Simulation summary

(100) tetragonal Mg2Pd surface (space group I4/mcm, no. 140), 9.5 Å thick layer by mBEEF -> electron work function 3.47 eV
L12 TiPd3, Cd substituting for Pd, 1-in-24 replacement by r²SCAN -> ΔE_sub 1.59 eV
Mn2Co2SiGe (space group P-6m2) by PBEsol -> magnetization M 0.86 Bohr magnetons per atom
Rb2CdF2Cl2, (100) film, about 9 Å thick (on the ordered crystal's own axes), with Hg for the outermost Cd by PBEsol -> theoretical Eg (direct) 3.546 eV
trigonal Ba3ScTi2O9 (space group P-3m1, no. 164), Sn substituting for Ti, 1-in-4 replacement by rMS-RPBEl (remark: doubtful: it includes the strain energy of another functional's geometry) -> ΔE_sub 4.60 eV
(11-20) hexagonal SrAuP surface (space group P6_3/mmc, no. 194), 8.6 Å thick layer by PET-OMat-S (machine-learned potential) -> surface energy σ 0.71 J m-2
monoclinic TaNb3Se3S3 (space group Pm, no. 6) by HSE06 -> formation enthalpy -1.09 eV/atom
tetragonal NiCu2Si (space group I-4m2, no. 119) by r²SCAN -> V/N 11.1 Å³/atom